We ran DD-PBE0 on HSE06 geometries on the (V_{Ga}–S_{O}) defect complex in beta-Ga2O3 (charge 0, spin 1/2, on the Ga site with 4 O at a mean 1.84 Å and the O site with 3 Ga at a mean 1.87 Å, about C1 symmetry, nucleus: Ga with 6 O at 1.92 to 2.13 Å, 3.63 Å from the atom with the most spin) (remark: a lower, rearranged state exists) and found that its quadrupole coupling eQVzz/h of ⁶⁹Ga is 19.0 MHz and its net spin on the atom (in its Voronoi cell) is 0.000 electrons.
We ran HSE06 on r²SCAN geometries on an O atom (bonded to 1 In and 2 Ga; to 2 In and 2 Ga without the defect; 3.19 Å from the defect) at an O vacancy (charge +2; the missing O was bonded to 3 In; nearest metals In at 2.2 Å, In at 2.4 Å, In at 2.7 Å, Ga at 2.8 Å and Zn at 3.3 Å) in a-In–Ga–Zn–O with cation ratio In:Ga:Zn = 2:3:1 (remark: such values missed their lab check; a learned potential made the glass) and found that its quadrupole coupling C_Q of ¹⁷O is 4.86 MHz.
When the (V_{O}–La_{Zr}) defect complex in zircon-type ZrSiO4 (charge -1, atom: Si with 3 O at 1.67 to 1.69 Å, 1.5 Å from the defect) is calculated with r²SCAN ΔSCF (remark: such values missed their lab check; the frozen core may make Si's shifts 10 to 20% too large), the core-level Si 2p binding-energy shift (relative to the perfect crystal) is -1.57 eV, the initial-state part of the Si 2p shift (relative to the perfect crystal) is -0.94 eV and the final-state (screening) part of the Si 2p shift (relative to the perfect crystal) is -0.63 eV.
When the band of the Si-N stretch of NH2 bonded to Hf and Si (2 modes per cell) at the reacting site after the step N-HfCl(NH2)2* + NH3 → N-Hf(NH2)3* + HCl (earlier: HfCl4 binds at N-H and loses Cl as HCl, then NH3 replaces the grafted group's Cl with NH2, releasing HCl (twice)) on (0001) face of beta-Si3N4 carrying 6.0 NH2 sites and 6.0 NH sites per nm² (1.5 nm² cell) is calculated with DFT (PBEsol) (remark: such values missed their lab check in r2SCAN+rVV10; the product may have lower forms; less sure, as it couples to atoms that were held), the harmonic wavenumber (intensity-weighted mean) is 776 cm-1.
We ran PBE0-D3(BJ)/SMD//B3LYP-D4 with no outer waters and a literature proton hydration energy on the aqueous equilibrium [Cu(C3H4N2)2(H2O)4]²⁺ ⇌ [Cu(C3H4N2)2(OH)(H2O)2]⁺ + H2O + H⁺ (ligand, in any protonation state: pyrazole) (remark: the same calculation in ωB97M-V/SMD missed its lab check; the method's mean absolute error on like measurements is 4.1 log units) and found that its pKa at 25 °C is 6.2.
We ran r²SCAN+rVV10//rev-vdW-DF2 on the reaction CHNH* → CNH* + H* on Pt(111) (remark: not checked against measurements) and found that its reaction energy (each species adsorbed separately) is 0.01 eV.
When Bi_{N} in cubic ZrN in Fm-3m, #225 is calculated with PBEsol on r²SCAN geometries (remark: not checked against measurements), the solution energy (against bulk Bi and N2) is 11.31 eV.
We ran LAK on r²SCAN geometries on an O atom (bonded to 3 Ga; 3.20 Å from the defect) at an O vacancy (charge +2; the missing O was bonded to 1 In, 1 Ga and 1 Zn; nearest metals Zn at 2.2 Å, In at 2.4 Å, Ga at 2.7 Å, Ga at 3.2 Å and Ga at 3.8 Å) in a-In–Ga–Zn–O with cation ratio In:Ga:Zn = 1:4:1 (remark: such values missed their lab check; a learned potential made the glass) and found that its quadrupole coupling C_Q of ¹⁷O is 5.74 MHz.
We ran HSE06 on r²SCAN geometries on a Zn atom (bonded to 4 O; 3.05 Å from the defect) at interstitial H (charge -1; as a hydroxyl; nearest metals Zn at 2.3 Å, Zn at 2.6 Å, In at 2.7 Å, In at 2.9 Å and In at 2.9 Å) in a-In–Ga–Zn–O with cation ratio In:Ga:Zn = 5:1:6 (remark: such values missed their lab check; a learned potential made the glass; it may ionize in a larger cell; metals trap two of the electrons, and in HSE06 such forms are almost never as stable as charge +1; includes a lasting rearrangement of the glass) and found that its quadrupole coupling C_Q of ⁶⁷Zn is 20.0 MHz.
When the reaction C6H6* → cyclo[CCHCHCHCHCH]* + H* on Si/Ti-terminated C54-TiSi2(131) (axes a < b < c) is calculated with r²SCAN+rVV10//rev-vdW-DF2 (remark: not checked against measurements), the reaction energy (each species adsorbed separately) is 0.12 eV.
When an ordered monolayer of the phosphonic acid C8H19O3P (R-PO(OH)2 → RPO3* + H2, R = octyl) on clean Ag(111) (3.97 molecules per nm², 2 per cell) is calculated with optB88-vdW on rev-vdW-DF2 geometries (remark: not checked against measurements), the reaction energy per molecule (from the uncoated surface and the gas, negative if favourable) is -0.70 eV.
We ran RPBE on rescaled r²SCAN geometries on the bound B–vacancy pair, with the vacancy on the Ru site, in tetragonal RuO2 in P42/mnm, #136 (B next to 3 O, including the vacancy's formation, B taken from α-rhombohedral B, removed Ru referred to the pure element) (remark: not checked against measurements; run without spin, though r2SCAN would give the crystal moments) and found that its solution energy (without zero-point energy) is -1.59 eV.
We ran ωB97X-D3(BJ) on the gas-phase protolysis Ti(N(CH3)2)3Cp + HCl → Ti(N(CH3)2)3Cl + CpH and found that its Ti-C distance (reacting bond in the first reactant) is 2.39 Å, its Ti-C Mayer bond order (reacting bond in the first reactant) is 1.74, its Hirshfeld charge on the Ti in the first reactant is 0.44 e, its H-Cl distance (reacting bond in the second reactant) is 1.28 Å and its H-Cl Mayer bond order (reacting bond in the second reactant) is 0.99.
When a single Co adatom on α-cristobalite SiO2(101) with 4.9 Si-H per nm² (unreacted with the surface) is calculated with DFT (PBEsol) (remark: the same calculation in r2SCAN+rVV10 missed its lab check; rests on an intact structure that is metastable against reacting with the surface), the binding energy against the free atom (positive if bound) is 0.42 eV.
We ran ωB97M-V/SMD//B3LYP-D4 on the first transition state in the aqueous cleavage of the Si-H bond of Si(SiH3)2(OH)-H (a cluster model of silicon) by water (helped by NH3) (3 further explicit waters, etchant at 1 mol/L, associative path; at this point: Si-O forms and H transfer) and found that its Si-H Wiberg bond order (bond to the leaving group) is 0.92, its intrinsic atomic orbital charge on the central Si is 0.67 e, its intrinsic atomic orbital charge on the leaving H is -0.14 e and its Si-O Wiberg bond order (forming bond) is 0.20.
When an Al atom (in C3H10AlN2O; bonded to O and N, and to 3 N of the surface) of the adsorbed product of the step N-AlMe(OiPr)* + N2H4 → N-Al(OiPr)(NHNH2)* + CH4 (earlier: AlMe2(OiPr) monomer binds at N-H and loses Me as CH4) on (10-10)-oriented AlN whose outermost Al atoms each carry one NH2 and whose outermost N atoms each carry one H (coverage 1.08 per nm²) is calculated with HSE06 ΔSCF on r²SCAN+rVV10 geometries (remark: not checked against measurements; the product may have lower forms), the core-level Al 2p3/2 binding-energy shift (relative to Al bonded to O and 2 C in gaseous AlMe2(OiPr)) is -1.82 eV.